the tetragonal P42/nmc phase of ZrO2 with Gd (6.25% of cation sites) and Sc (6.25% of cation sites), charge-balanced by vacancies on 3.12% of the O sublattice (0 GPa, Zr28Gd2Sc2O62 quasirandom supercell, single configuration) was studied in r2SCAN+rVV10 (remark: not checked against measurements), where its average high-frequency dielectric constant ε_∞ equals 5.01. Within r2SCAN+rVV10, ferroelectric orthorhombic (Pca2_1) ZrO2(001) sandwiched between NiAl(110) electrodes under short-circuit conditions (8 cation planes thick, CsCl-type NiAl strained to fit the film, abrupt single-domain model, polarization counted from cubic fluorite, at the interface that the polarization points away from) (remark: not checked against measurements; the electrode is strained by up to 7.8%; an electrode reconstructed) is found to have a N_contacts/A for O(film)–Al(electrode) of 7.5 per nm², a min. contact length (film O to electrode Al) of 1.77 Å, an average length of interfacial contacts between O atoms of the film and Al atoms of the electrode of 1.80 Å, a N_contacts/A for Zr(film)–Al(electrode) of 12.5 per nm², a min. contact length (film Zr to electrode Al) of 3.26 Å and an average length of interfacial contacts between Zr atoms of the film and Al atoms of the electrode of 3.40 Å. Within rev-vdW-DF2, GaCl3 over Ru(0001) partly covered by a (2×2) O adlayer of one-quarter monolayer in hcp threefold hollows (0.99 intact molecules per nm²) (remark: not checked against measurements; counts from the monomer, though the vapour can be largely dimers; at best metastable, as a reacted form is lower in r2SCAN+rVV10) is found to have a binding energy to the surface (negative if bound) of -1.74 eV. F-substituted monolayer MoS2 with 1.4 S atoms per nm² replaced (in-plane supercell area: 1.40 nm2) was studied in r2SCAN+rVV10, where its vacuum level offset between the modified and unmodified surfaces (modified minus unmodified), referenced to the bulk-like region of the slab equals 0.07 eV. a free-standing (001) slab of tetragonal (P42/nmc) Hf0.5Zr0.5O2 with 6 cation layers (1 O replaced (2 Cl for each) per 26 Å² surface cell per side, layer-by-layer Hf/Zr ordering, indices of the 3.6 × 3.6 × 5.2 Å bulk cell) was studied in HSE06 on r2SCAN+rVV10 geometries (remark: not checked against measurements; the film left that phase as it relaxed, and what it became depends on the search), where its surface excess energy per unit area, averaged over the top and bottom surfaces and referenced to the crystal and free HCl and H2O at 0 K equals 0.458 J m⁻², its E_rel w.r.t. bulk monoclinic P21/c, HCl(g) and H2O(g) at 0 K equals 246.3 meV per cation, its substitution energy per O replaced with 2 Cl, relative to the clean slab, with HCl as reactant and H2O as by-product (negative if exothermic) equals -1.345 eV and its absolute electrostatic potential energy difference between the vacuum regions on either side of the slab equals 0.00 eV. Within LAK on r2SCAN geometries, an O atom (bonded to 4 In; 3.50 Å from the defect) at interstitial H (charge -1; as a hydroxyl; nearest metals Zn at 2.4 Å, In at 2.4 Å, In at 2.8 Å, Zn at 3.0 Å and In at 3.0 Å) in amorphous InZnO_x (In/Zn = 1/2) (remark: such values missed their lab check; a learned potential made the glass; it may ionize in a larger cell; metals trap two of the electrons, and in HSE06 such forms are almost never as stable as charge +1) is found to have a C_Q (e²qQ/h) of ¹⁷O of -2.15 MHz. Within r2SCAN+rVV10, the reaction [C5H7O2]* + WCl5 → Cl* + [C5H7O2]WCl4 at a full inhibitor layer of acetylacetone (enol) (bound by Hacac + NH2* → C5H7O2* + NH3; 3.4 per nm²) on a-Si3N4 surface bearing 4.3 NH2 groups and 4.3 NH groups per nm² (1.16 nm² periodic slab model) (remark: not checked against measurements; its edge-sharing tetrahedra may be unusually reactive; one patch of a glass that a learned potential made; the slab has a lower form) is found to have an energy of the adsorbed products relative to the separated reactants of 0.09 eV and a net reaction energy with reactants and products at infinite separation of -0.99 eV. the reaction Rh(acac)(cod)* → Rh(cyclo[CCH2CH2CHCHCH2CH2CH])(acac)* + H* on Rh(211) (acac: acetylacetonate, cod: 1,5-cyclooctadiene) was studied in harmonic transition-state theory on r2SCAN+rVV10//rev-vdW-DF2 (remark: the same calculation in rev-vdW-DF2 missed its lab check on barriers; the slab's lower magnetic state isn't used), where its log₁₀ of the forward rate constant k_f (s⁻¹) at 200 °C equals 12.4, its log₁₀ of the forward rate constant k_f (s⁻¹) at 300 °C equals 12.6, its log₁₀ of the forward rate constant k_f (s⁻¹) at 400 °C equals 12.7, its log10 k_b (s⁻¹ per site, unit coverages) at 300 °C equals 0.4 and its log10 of the reactive uptake coefficient per gas-surface collision at T = 300 °C equals 0.0. wurtzite-type Al0.75Sc0.25N containing Ge at 18.8% of cation sites and charge-balancing cation vacancies at 6.25% of cation sites (0 GPa, one Al24Sc12Ge9N48 quasirandom supercell, spatially uniform +P to −P switching through P6_3/mmc) was studied in r2SCAN+rVV10 (remark: this method missed its lab check; real films switch at far lower fields), where its forward intrinsic coercive field (maximum-slope estimate from the switching path) equals 19.9 MV/cm and its backward-switching intrinsic E_c, from the steepest gradient of the energy–polarization path equals 20.9 MV/cm. Within r2SCAN, an O atom (bonded to 1 In, 1 Ga and 1 Zn; 2.84 Å from the defect) at an O vacancy holding one H (charge -1; as H on metal; the missing O was bonded to 3 In and 1 Zn; nearest metals Zn at 1.5 Å, Zn at 1.7 Å, Zn at 1.8 Å, Zn at 2.4 Å and Zn at 3.2 Å) in amorphous InGaZnO4 (remark: such values missed their lab check; a learned potential made the glass; metals trap two of the electrons, and in HSE06 such forms are almost never as stable as charge +1; includes a lasting rearrangement of the glass) is found to have a C_Q (e²qQ/h) of ¹⁷O of -3.68 MHz and an EFG asymmetry parameter η of 0.70. the complex of BHBr2 with AlH2Br formed when BBr3 and AlH3 exchange ligands in the gas phase (singlet state) was studied in r2SCAN-D4//ωB97X-D3(BJ) (remark: not checked against measurements), where its enthalpy minus the summed enthalpies of the isolated reactants, all at 298 K equals -224.4 kJ/mol. Within r2SCAN on HSE06 geometries, a substitutional Ti impurity at the Hf site in baddeleyite-type hafnia (charge state -2, total spin 1, approximate point group C1) is found to have a spin population summed over all Hf atoms of 0.19 electrons, a spin population summed over all O atoms of 0.29 electrons and a spin population summed over all Ti atoms of 1.52 electrons.